CsLiTa2O6 (space group Pmm2) | r2SCAN+rVV10 | reciprocal of the direction-averaged inverse hole effective mass 1.431 mₑ
ZrSn3S8, sheet, +2.4% biaxial strain in its plane | PBE | reciprocal of the direction-averaged inverse hole effective mass 2.117 mₑ | strain energy E_s 11.12 meV/atom | avg. in-plane σ_2D (tension > 0) 1.757 N/m
vacancy-ordered double perovskite rubidium hexachlorostannate(IV) (space group No. 225), [110] axis strained by +3%, remaining dimensions unchanged | PBEsol (remark: doubtful) | reciprocal of the direction-averaged inverse hole effective mass 1.540 mₑ
ScLaSi2O7 (space group No. 5), (010) biaxial strain, ε = +0.8% | PBE (remark: doubtful) | reciprocal of the direction-averaged inverse hole effective mass 2.649 mₑ
ZrHfSrPbO6 (space group No. 216) | LDA (remark: doubtful) | reciprocal of the direction-averaged inverse hole effective mass 1.450 mₑ
zirconium chloride (ZrCl4) (space group No. 13) | rev-vdW-DF2 (remark: doubtful) | reciprocal of the direction-averaged inverse hole effective mass 1.724 mₑ
YTaO4 (space group P-4m2) | PBE | reciprocal of the direction-averaged inverse hole effective mass 1.426 mₑ
Al2B3N4P (space group No. 44) | PBE+D3 | reciprocal of the direction-averaged inverse hole effective mass 0.424 mₑ
calomel (mercury monochloride), (100) biaxial strain, ε = +1% | rev-vdW-DF2 (remark: doubtful) | reciprocal of the direction-averaged inverse hole effective mass 1.057 mₑ
magnesium titanium trioxide (MgTiO3) (space group No. 148), lattice parameters set to MgSnO3 values | LDA | reciprocal of the direction-averaged inverse hole effective mass 1.917 mₑ
Si8CGe7 (space group No. 5), (001) biaxial strain, ε = +0.75% | PBEsol (remark: doubtful: the gap is so narrow that the bands may be inverted) | reciprocal of the direction-averaged inverse hole effective mass 0.186 mₑ
CaRbBr2I (space group No. 51) | LDA (remark: doubtful) | reciprocal of the direction-averaged inverse hole effective mass 1.052 mₑ
Ga7Te10 (space group R32), at 6 GPa | r2SCAN | reciprocal of the direction-averaged inverse hole effective mass 1.211 mₑ
Ga2InScO6 (space group No. 156) | PBE (remark: doubtful) | reciprocal of the direction-averaged inverse hole effective mass 0.706 mₑ
ZnCdH2F2 (space group No. 65) | PBEsol (remark: doubtful) | reciprocal of the direction-averaged inverse hole effective mass 0.559 mₑ
YGe2TaO6 (space group No. 225) | mBJ (remark: doubtful) | reciprocal of the direction-averaged inverse hole effective mass 1.855 mₑ
Cd3ZnS4 (space group P3m1), -2.4% biaxial strain in the (0001) plane | PBE | reciprocal of the direction-averaged inverse hole effective mass 0.360 mₑ | strain energy E_s 8.481 meV/atom | average in-plane stress (tensile positive) -2.350 GPa
SnPtS (space group No. 198), sheared by +3.38% between the [110] and [001] axes | PBEsol (remark: doubtful) | reciprocal of the direction-averaged inverse hole effective mass 0.334 mₑ
Li6CaCl8 (space group Fm-3m) | PBEsol | reciprocal of the direction-averaged inverse hole effective mass 1.148 mₑ
β-disodium disulfide | PBE | reciprocal of the direction-averaged inverse hole effective mass 0.992 mₑ
CsNaGeH6 (space group No. 216) | PBEsol | reciprocal of the direction-averaged inverse hole effective mass 1.145 mₑ | arithmetic mean of the Voigt and Reuss shear moduli 11.26 GPa | Young's modulus (Voigt–Reuss–Hill average) 28.67 GPa | elastic constant C11 31.75 GPa | elastic constant C12 15.67 GPa
LuYLa2O6 (space group No. 156), -3% biaxial (0001) strain at constant perpendicular cell length | PBEsol (remark: doubtful) | reciprocal of the direction-averaged inverse hole effective mass 1.458 mₑ | strain energy E_s 33.39 meV/atom
HfZrPb2O6 (space group No. 123) | mBJ (remark: doubtful) | reciprocal of the direction-averaged inverse hole effective mass 0.612 mₑ
HfO2 (space group Pca21) | SCAN | reciprocal of the direction-averaged inverse hole effective mass 1.926 mₑ